Simulation summary

* gas-phase ion-pair formation e⁻ + SiMe2(OMe) → SiMe(OMe)⁺ + CH3⁻ + e⁻: B2GP-PLYP-D3(BJ)//ωB97X-D3(BJ) (remark: not checked against measurements) thermodynamic threshold energy at 0 K 10.02 eV
* gas-phase dissociative electron attachment e⁻ + ReO3(OMe) → ReO3 + OCH3⁻: ωB97M-V//ωB97X-D3(BJ) (remark: not checked against measurements) thermodynamic threshold energy at 0 K 2.61 eV
* gas-phase dissociative ionization e⁻ + SiMe → Si + CH3⁺ + 2 e⁻: r2SCAN-D4//ωB97X-D3(BJ) (remark: not checked against measurements) thermodynamic threshold energy at 0 K 12.98 eV
* gas-phase dissociative electron attachment e⁻ + AlH2Et → AlH2 + C2H5⁻: r2SCAN-D4//ωB97X-D3(BJ) (remark: not checked against measurements) thermodynamic threshold energy at 0 K 3.37 eV
* dissociative attachment process e + InHCl → Cl⁻ + InH in the gas phase: B2GP-PLYP-D3(BJ)//ωB97X-D3(BJ) (remark: not checked against measurements) thermodynamic threshold energy at 0 K -0.85 eV
* dissociative electron capture by gaseous HN3 to give NNN⁻ and atomic hydrogen, parent molecule: hydrazoic acid: r2SCAN-D4//ωB97X-D3(BJ) (remark: not checked against measurements) thermodynamic threshold energy at 0 K 1.12 eV
* the gas-phase dissociative electron attachment e⁻ + InMe(iPr) → In(iPr) + CH3⁻: PBE0-D3(BJ)//ωB97X-D3(BJ) (remark: not checked against measurements) thermodynamic threshold energy at 0 K 1.25 eV
* ionizing collision of an electron with a free CH2FCN molecule producing CH2CN + F⁺ + 2e, parent molecule: fluoroacetonitrile: CCSD(T)//ωB97X-D3(BJ) thermodynamic threshold energy at 0 K 21.52 eV
* gas-phase dissociative ionization e⁻ + BH(NMe2) → B(NMe2)⁺ + H + 2 e⁻: ωB97M-V//ωB97X-D3(BJ) (remark: not checked against measurements) thermodynamic threshold energy at 0 K 11.29 eV
* ionizing collision of an electron with a free IrI2 molecule producing IrI + I⁺ + 2e: ωB97M-V//ωB97X-D3(BJ) (remark: not checked against measurements; includes a large, rough spin-orbit shift) thermodynamic threshold energy at 0 K 12.92 eV
* gas-phase ion-pair formation e⁻ + Ti(OiPr) → Ti⁺ + OiPr⁻ + e⁻: B2GP-PLYP-D3(BJ)//ωB97X-D3(BJ) (remark: not checked against measurements; a ground state's spin is unsure) thermodynamic threshold energy at 0 K 8.98 eV
* the gas-phase dissociative electron attachment e⁻ + SbOF3 → SbOF2⁻ + F: PBE0-D3(BJ)//ωB97X-D3(BJ) (remark: not checked against measurements) thermodynamic threshold energy at 0 K -0.26 eV
* gas-phase reaction of Sn(SiH3) with a free electron to produce Sn and the SiH3⁻ anion: B2GP-PLYP-D3(BJ)//ωB97X-D3(BJ) (remark: not checked against measurements; an atom's spin-orbit lowering may be too small) thermodynamic threshold energy at 0 K 0.93 eV
* gas-phase ion-pair formation e⁻ + SiEt2Cl2 → SiEtCl2⁻ + C2H5⁺ + e⁻: ωB97M-V//ωB97X-D3(BJ) (remark: not checked against measurements) thermodynamic threshold energy at 0 K 9.58 eV
* the gas-phase ion-pair formation e⁻ + CHF2CF2CH2F → CHF2CF2⁻ + CH2F⁺ + e⁻, parent molecule: 1,1,2,2,3-pentafluoropropane: r2SCAN-D4//ωB97X-D3(BJ) (remark: not checked against measurements) thermodynamic threshold energy at 0 K 11.55 eV
* gas-phase dissociative electron attachment e⁻ + IrCp(CO) → IrCp⁻ + CO: r2SCAN-D4//ωB97X-D3(BJ) (remark: not checked against measurements; a ground state's spin is unsure) thermodynamic threshold energy at 0 K 2.11 eV
* gas-phase dissociative electron attachment e⁻ + MgCl(SMe) → Mg(SMe)⁻ + Cl: CCSD(T)//ωB97X-D3(BJ) (remark: not checked against measurements) thermodynamic threshold energy at 0 K 3.34 eV
* gas-phase dissociative electron attachment e⁻ + Mo(NtBu)2(NH2) → Mo(NtBu)(NH2)⁻ + NtBu: B2GP-PLYP-D3(BJ)//ωB97X-D3(BJ) (remark: not checked against measurements; spin-contaminated) thermodynamic threshold energy at 0 K 4.43 eV
* neutral loss of H2O on electron ionization of gaseous InH(OH2) (products: InH⁺ + H2O + 2 e⁻): CCSD(T)//ωB97X-D3(BJ) (remark: not checked against measurements) thermodynamic threshold energy at 0 K 8.28 eV
* ion-pair production in the gas phase (e + [LiF]2 → LiF⁺ + LiF⁻ + e): CCSD(T)//ωB97X-D3(BJ) (remark: not checked against measurements) thermodynamic threshold energy at 0 K 13.25 eV
* dissociative attachment process e + LaH2(NH2) → H⁻ + LaH(NH2) in the gas phase: r2SCAN-D4//ωB97X-D3(BJ) (remark: not checked against measurements) thermodynamic threshold energy at 0 K 2.17 eV
* the gas-phase dissociative ionization e⁻ + GaMe(nPr) → Ga(nPr) + CH3⁺ + 2 e⁻: PBE0-D3(BJ)//ωB97X-D3(BJ) (remark: not checked against measurements) thermodynamic threshold energy at 0 K 11.50 eV
* gas-phase dissociative ionization e⁻ + SnH2(PMe3) → SnH2⁺ (as loosely held pieces) + PMe3 + 2 e⁻: ωB97M-V//ωB97X-D3(BJ) (remark: not checked against measurements) thermodynamic threshold energy at 0 K 8.84 eV
* gas-phase dipolar dissociation e⁻ + W(CO)4(OH2) → W(CO)4⁻ + H2O⁺ + e⁻: ωB97M-V//ωB97X-D3(BJ) (remark: not checked against measurements) thermodynamic threshold energy at 0 K 11.78 eV
* gas-phase dissociative electron attachment e⁻ + Mo(NMe2)3 → Mo(NMe2)2 + NMe2⁻: B2GP-PLYP-D3(BJ)//ωB97X-D3(BJ) (remark: not checked against measurements) thermodynamic threshold energy at 0 K 2.79 eV
* the gas-phase dissociative ionization e⁻ + NH2 → NH + H⁺ + 2 e⁻: ωB97M-V//ωB97X-D3(BJ) (remark: not checked against measurements) thermodynamic threshold energy at 0 K 17.41 eV
* the gas-phase dissociative ionization e⁻ + RuH(PF3)2 → RuH(PF3) + PF3⁺ + 2 e⁻: ωB97M-V//ωB97X-D3(BJ) (remark: not checked against measurements) thermodynamic threshold energy at 0 K 12.89 eV
* gas-phase dissociative electron attachment e⁻ + GeCpCl3 → GeCpCl2⁻ (rearranged) + Cl: B2GP-PLYP-D3(BJ)//ωB97X-D3(BJ) (remark: not checked against measurements) thermodynamic threshold energy at 0 K 0.48 eV
* gas-phase ion-pair dissociation e⁻ + ZrCl(OH)3 → Zr(OH)3⁺ + Cl⁻ + e⁻: CCSD(T)//ωB97X-D3(BJ) (remark: not checked against measurements) thermodynamic threshold energy at 0 K 8.00 eV
* gas-phase DEA reaction e⁻ + PtF → Pt⁻ + F: PBE0-D3(BJ)//ωB97X-D3(BJ) (remark: not checked against measurements) thermodynamic threshold energy at 0 K 1.53 eV
* the gas-phase dissociative electron attachment e⁻ + GeMe3(OtBu) → GeMe3⁻ + OtBu: ωB97M-V//ωB97X-D3(BJ) (remark: not checked against measurements) thermodynamic threshold energy at 0 K 2.80 eV
* gas-phase dissociative ionization e⁻ + SiF2(OSiMe3) → SiF(OSiMe3)⁺ + F + 2 e⁻: r2SCAN-D4//ωB97X-D3(BJ) (remark: not checked against measurements) thermodynamic threshold energy at 0 K 13.59 eV